Simulation summary

Compound & System & Theory & Remark & Core-level Zn 2p binding-energy shift (relative to its element's mean in the defect-free film) [eV] \\
\hline
InGaZnO$_4$ (amorphous) & Zn atom (neighbours O at 1.91, 1.92, 1.96 and 2.14 Å; nearest metal In at 3.03 Å), non-defective cell, melt-quench realization 1 & LAK ΔSCF on r2SCAN geometries & not checked against measurements; a learned potential made the glass & 0.44 \\
amorphous In-Zn oxide (In:Zn = 1:3) & Zn atom (with a share of the trapped electrons; neighbours O at 1.97, 1.97 and 2.07 Å; nearest metal Zn at 2.52 Å; 2.16 Å from the defect) at interstitial H (charge -1; as a hydroxyl; nearest metals Zn at 2.2 Å, Zn at 2.4 Å, Zn at 2.4 Å, Zn at 2.4 Å and Zn at 2.4 Å) & r2SCAN ΔSCF & not checked against measurements; a learned potential made the glass; it may ionize in a larger cell; metals trap two of the electrons, and in HSE06 such forms are almost never as stable as charge +1; without the cell's charged background, about 0.2 eV higher per unit of positive charge & -0.22 \\
amorphous mixed oxide of indium, gallium and zinc in the atomic proportions 1:1:4 & Zn atom (neighbours O at 1.96, 1.96, 1.97 and 2.03 Å; nearest metal Zn at 2.87 Å), non-defective cell, melt-quench realization 3 & HSE06 ΔSCF on r2SCAN geometries & not checked against measurements; a learned potential made the glass & -0.04 \\